When the aqueous cleavage of the Si-N bond of Si(NH2)3-NHSiH3 (a cluster model of silicon nitride) by water (helped by NH4⁺) (3 further explicit waters, etchant at 1 mol/L, associative path) is calculated with PBE0-D3(BJ)/SMD//B3LYP-D4 (remark: this method missed its lab check), the G_rel of the reactant complex (RC) at 25 °C, with the infinitely separated reactants set to zero is 4.2 kJ mol⁻¹, the ΔG at 25 °C from the separated reactants to the first transition state (Si–O bond formation with hydrogen transfer) is 40.5 kJ mol⁻¹, the Gibbs free energy of the first intermediate (adduct) relative to the separated reactants at 25 °C is -11.4 kJ mol⁻¹, the relative free energy of the second transition structure (H transfer) at 25 °C, with the sum of the isolated reactants set to zero is -5.9 kJ mol⁻¹, the free energy of intermediate 2 (an adduct) with respect to the isolated reactants at 25 °C is -31.0 kJ mol⁻¹ and the relative free energy ΔG of the adduct INT3 at 25 °C with the separated reactants as reference is -26.4 kJ mol⁻¹.

When acetone adsorbed on fluorinated α-Al2O3(0001), with 15.3 bridging F per nm² (coverage 0.73 per nm², intact) is calculated with RPBE-D3//r²SCAN+rVV10 (remark: not checked against measurements), the adsorption energy E_ads (negative = exothermic) is -0.30 eV.

When an adlayer of CH3 on Al-terminated RuAl(100) (1.07 nm² cell) is calculated with RPBE//rev-vdW-DF2 (remark: not checked against measurements; at best metastable in rev-vdW-DF2; a forced packing, past saturation), the mean adsorption energy (per adsorbate, negative for favorable adsorption) at a surface density of 13.0 nm⁻² is -0.44 eV.

When Si–Si bond cleavage by aqueous OH⁻ at the (100)-like SiHF-Si edge site of the H-terminated Si10 cage cluster (3 further explicit waters, etchant at 1 mol/L, associative path) is calculated with r²SCAN-D4/SMD//B3LYP-D4 (remark: this method missed its lab check; no saddle was found, so a constrained structure stands in for it), the free energy of the Si–Si cleavage transition state TS2 at 25 °C relative to the reactants at infinite separation is -12.0 kJ mol⁻¹.

When an In atom (bonded to 5 O at 2.03 to 2.45 Å) in a-In–Ga–Zn–O with cation ratio In:Ga:Zn = 1:1:2 (defect-free, quenched sample 6) is calculated with r²SCAN with semicore states (remark: such values missed their lab check, which had only other elements; a learned potential made the glass), the ¹¹⁵In quadrupole coupling C_Q (eQV_zz/h) is -269 MHz.

We ran PBEsol+SOC + Landauer transport on the C11b WSi2(110) / 4 atomic planes of bcc Ta(110) / C11b WSi2(110) junction (listed from the bottom up, matched at 3:7:3 surface cells, strained by up to 1.9%, each crystal's close-packed rows turned from the last one's by 6° then 6°) (remark: the same calculation in r2SCAN missed its lab check on sharp joins of pure metals; an idealized interface; sensitive to the cell, as the crystal has few channels) and found that its AR is 10.7 fΩ m², its average electron reflection coefficient is 58.0 % and its G/A (Landauer) is 0.05437 ×10¹⁵ S/m².

We ran HSE06 on r²SCAN+rVV10 geometries on Hf0.5Zr0.5O2:La (Pca2₁, 6.25% cation-site substitution, 1.56% of O sites vacant for charge balance) ((001) film at +2% biaxial strain, one quasi-random Hf15Zr15La2O63 cell, uniform polarization reversal through the tetragonal structure) (remark: not checked against measurements; the tetragonal structure is no minimum here, so the path may pass by others) and found that its energy barrier for polarization reversal is 53.1 meV per formula unit.

We ran rev-vdW-DF2 on EtCpH(ads) on Rh(111) (EtCpH: 1-ethylcyclopentadiene) (remark: this method missed its lab check) and found that its E_ads (negative if bound) is -2.43 eV and its reaction energy of formation from gaseous CH4 and gaseous H2 is 4.68 eV.

When gaseous ZnCl2(CO) (name: carbonyldichlorozinc) is calculated with B2GP-PLYP-D3(BJ)//ωB97X-D3(BJ) (remark: not checked against measurements), the IP_vert is 11.16 eV, the adiabatic IE is 10.58 eV, the VEA is 0.03 eV, the adiabatic electron affinity Eea is 1.34 eV and the anion vertical electron detachment energy (VEDE) is 2.24 eV.

We ran harmonic transition-state theory on optB88-vdW//rev-vdW-DF2 on the surface reaction cyclo[CCHCHCHCHCH](a) → CHCHCHCHCCH(a) on the Mo(111) facet (remark: the same calculation in rev-vdW-DF2 missed its lab check on barriers) and found that its log10(k1/s⁻¹), forward step, T = 200 °C is 7.4, its log10(k1/s⁻¹), forward step, T = 300 °C is 8.4, its log10(k1/s⁻¹), forward step, T = 400 °C is 9.2 and its 300 °C reverse rate constant, log10(k/s⁻¹) is 4.2.

When gaseous SeI2 (name: selenium diiodide) is calculated with r²SCAN-D4//ωB97X-D3(BJ) (remark: not checked against measurements; probably a little low, as the bonds to iodine come out too short), the VEA is 1.56 eV and the anion vertical electron detachment energy (VEDE) is 3.20 eV.

We ran LAK on r²SCAN geometries on a Zn atom (bonded to 4 O; 2.04 Å from the defect) at an O vacancy holding one H (charge +1; as H on metal; the missing O was bonded to 2 Ga and 1 Zn; nearest metals Zn at 2.0 Å, Ga at 2.5 Å, Ga at 3.3 Å, In at 3.6 Å and In at 3.7 Å) in reduced-density amorphous InGaZnO4 (ρ = 4.75 g cm⁻³) (remark: such values missed their lab check; a learned potential made the glass; includes a lasting rearrangement of the glass) and found that its ⁶⁷Zn C_Q is -32.2 MHz.

When bis(ethylbenzene)molybdenum adsorbed on methylated amorphous SiO2 (a model of SiOCH), with 2.8 Si-CH3 and 1.4 OH per nm² (1.45 nm² cell) is calculated with transition-state theory on ωB97M-V//r²SCAN+rVV10 (remark: not checked against measurements; one patch of a glass that a learned potential made; the slab may have a lower form), the Arrhenius parameter Ea of molecular desorption at 250 °C is 0.86 eV, the log10 of the rate coefficient for molecular desorption in s⁻¹ at 150 °C is 8.0, the log10 of the rate coefficient for molecular desorption in s⁻¹ at 250 °C is 10.0, the log10 of the rate coefficient for molecular desorption in s⁻¹ at 350 °C is 11.3 and the log10 of the rate coefficient for molecular desorption in s⁻¹ at 450 °C is 12.3.

When anatase TiO2 with 4 Ti replaced by Ce in a supercell of 8 formula units (one quasi-random cell, stress-free, space group P21, the ideal anatase cell's axes a ≤ b, single domain at 0 K and fixed strain) is calculated with LDA (remark: the same calculation in r2SCAN+rVV10 missed its lab check; the anatase cell is probably only metastable; the anatase cell is partly reconstructed; functionals disagree on how polar it is; one mode may be slightly unstable), the avg. static dielectric constant κ is 28.6, the static dielectric constant ε0 in the a direction is 28.7, the b-axis static dielectric constant is 28.7 and the c-axis static dielectric constant is 28.5.

We ran RPBE on a nearest-neighbor W_Ti–V_Ti pair in TiN (titanium mononitride) (in the lowest form on its migration path) (remark: a rival form or path lies close; not checked against measurements) and found that its relaxation volume ΔV_rel is -2.5 Å3.

We ran r2SCAN on V_O defect in a stack of a-Al2O3 sandwiched between Mo(110) electrodes (3.3 Å from the electrode's outer plane at interface 2, in the amorphous Al2O3, at a site bonded to 3 Al, 8.9×10¹³ per cm²) (remark: one site in one model) and found that its Bader electrons gained by the electrode from the defect is 0.91 and its d_min(Al–Al) across the vacancy is 3.02 Å.

We ran r²SCAN + T-matrix and Boltzmann transport on Er on Ga's site in β-Ga2O3 (space group C2/m) (octahedral Ga site, neutral, 1e20 defects/cm³, averaged over directions) (remark: this method missed its lab check; probably a little high, from the phonon mesh) and found that its reduction in lattice thermal conductivity at room temperature is 25 % and its increase in inverse thermal conductivity at room temperature is 18 m K/kW.

We ran r²SCAN + transition-state theory on H interstitial in amorphous In-Ga-Zn-O (In:Ga:Zn = 2:2:1) (mean over samples) (remark: a learned potential made the glass; the activation energy is too high, to judge by measurements) and found that its log₁₀ D_eff (cm² s⁻¹) at 100 °C, accounting for trapping in charge state -1, with the Fermi level at the conduction-band minimum is -17.9, its log₁₀ D_eff (cm² s⁻¹) at 200 °C, accounting for trapping in charge state -1, with the Fermi level at the conduction-band minimum is -14.5, its log₁₀ D_eff (cm² s⁻¹) at 300 °C, accounting for trapping in charge state -1, with the Fermi level at the conduction-band minimum is -12.2 and its log₁₀ D_eff (cm² s⁻¹) at 400 °C, accounting for trapping in charge state -1, with the Fermi level at the conduction-band minimum is -10.6.

We ran r2SCAN on an extra Li atom in amorphous SrTiO3 (charge +1, mean over cells' lowest sites) (remark: this method missed its lab check; a learned potential made the glass) and found that its shortest interatomic distance from Li is 1.85 Å.

When gaseous FeMe2 (name: dimethyliron) is calculated with r²SCAN-D4//ωB97X-D3(BJ) (remark: not checked against measurements), the IP_vert is 8.49 eV, the adiabatic IE is 7.42 eV, the VEA is 1.10 eV, the adiabatic electron affinity Eea is 1.15 eV and the anion vertical electron detachment energy (VEDE) is 1.13 eV.

We ran HSE06 on a nearest-neighbor B_Ga–B_Ga pair in GaN (gallium(III) nitride) (charge +1, spin 1/2, about C1 symmetry, nucleus: Ga with 4 N at 1.93 to 2.00 Å, 2.0 Å from the atom with the most spin) (remark: the isotropic part lacks core polarization) and found that its ⁶⁹Ga principal hyperfine coupling constant (smallest in magnitude) is -93.2 MHz, its middle principal value of A(⁶⁹Ga) by magnitude is -95.7 MHz and its principal value of A(⁶⁹Ga) with the greatest magnitude is -98.3 MHz.

We ran r2SCAN on an In atom (neighbours O at 2.08, 2.14, 2.21, 2.23, 2.26 and 2.35 Å; nearest metal Zn at 3.11 Å; 5.01 Å from the defect) at an O vacancy holding one H (charge 0; as H on metal; the missing O was bonded to 4 In; nearest metals In at 2.1 Å, In at 2.1 Å, In at 2.6 Å, In at 2.6 Å and In at 2.9 Å) in amorphous In-Ga-Zn oxide (In:Ga:Zn = 3:1:1) (remark: a learned potential made the glass; it may ionize in a larger cell; this form is never the stable one in HSE06) and found that its s-orbital spin population in the atom's PAW sphere is 0.005 electrons, its p component of the local spin magnetization in the PAW sphere is 0.002 electrons and its on-site d spin population (PAW sphere) is 0.000 electrons.

When ZrO2:Pb (Pca2₁, 3.12% cation-site substitution, 1.56% of O sites vacant for charge balance) (stress-free, one quasi-random Zr31PbO63 cell, uniform polarization reversal through the tetragonal structure) is calculated with LDA (remark: the same calculation in r2SCAN+rVV10 missed its lab check; real films switch at far lower fields), the homogeneous-switching coercive field from the path's steepest slope, forward is 9.1 MV/cm and the backward intrinsic coercive field (maximum-slope estimate from the switching path) is 5.8 MV/cm.

We ran r2SCAN on halite-structured Al0.67Sc0.33N with a cation-site Ca occupancy of 12.5% and compensating nitrogen vacancies making up 4.17% of the N sublattice (stress-free, one quasi-random Al26Sc16Ca6N46 cell) (remark: the same calculation in r2SCAN+rVV10 missed its lab check) and found that its E − Ewz is 118.6 meV per formula unit.